With rev-vdW-DF2//r2SCAN+rVV10, we obtain for the reaction ZrBr3* + F* + SiBr4(g) → ZrBr4* + SiFBr3(g) at a top Zr atom (originally bonded to 6 F; already out on the surface, 6.4 Å from its lattice site) on F-terminated m-ZrO$_{2}$($\bar{1}$11) (18.0 F nm⁻²) (1.33 nm² cell of a rebuilt version of the surface) (remark: not checked against measurements; a state may be metastable; the surface has many rebuilt forms, and lower ones may exist; the surface is metastable, as it has a lower form) a reaction energy of the ligand's uptake of 0.01 eV. With RPBE//r2SCAN+rVV10, we obtain for the reaction Sc(acnac)* + F* + Hacnac(g) → Sc(acnac)2* + HF(g) (acnac = 4-iminopent-2-en-2-olate) at a top Sc atom (originally bonded to 5 F) on ScF$_{3}$(100), fivefold site (1.62 nm^2 surface supercell) (remark: not checked against measurements; a state may be metastable; includes a rearrangement of the surface) a reaction energy of the ligand's uptake of 2.20 eV. With ωB97M-V//r2SCAN+rVV10, we obtain for the reaction Al(OiPr)2* + F* + iPrOH(g) → Al(OiPr)3* + HF(g) at a top Al atom (originally bonded to 6 F) on sixfold-coordinated site on the α-AlF$_{3}$ (01$\bar{1}$2) surface (1.92 nm^2 surface supercell) (remark: not checked against measurements; a state may be metastable) a reaction energy of the ligand's uptake of 1.06 eV. Calculations on the reaction Al* + F* + CF3COOH(g) → Al(CF3COO)* + HF(g) at a top Al atom (originally bonded to 3 F and 3 O) on fluorinated α-Al2O3(0001), with 10.2 F per nm² (in a rebuilt form of the surface, 1.37 nm² cell) with RPBE//r2SCAN+rVV10 (remark: not checked against measurements; the surface has many rebuilt forms, and lower ones may exist) yield a reaction energy of the ligand's uptake of -0.52 eV. Calculations on the reaction Hf(NMe2)2* + F* + Ga(NMe2)3(g) → Hf(NMe2)3* + GaF(NMe2)2(g) at a top Hf atom (originally bonded to 6 F) on amorphous HfF$_{4}$ (1.39 nm^2 surface supercell) with RPBE//r2SCAN+rVV10 (remark: not checked against measurements; a state may be metastable; one site of one small amorphous model) yield a reaction energy of the ligand's uptake of 1.24 eV. Calculations on the reaction Zr(tfac)3* + F* + Htfac(g) → Zr(tfac)4* + HF(g) (tfac = trifluoroacetylacetonate) at the added Zr atom (originally bonded to 6 F) on β-phase ZrF$_{4}$(100) with a single added ZrF$_{4}$ unit (1.54 nm^2 surface supercell) with rev-vdW-DF2//r2SCAN+rVV10 (remark: not checked against measurements; a state may be metastable; crowded by its periodic images) yield a reaction energy of the ligand's uptake of 0.92 eV.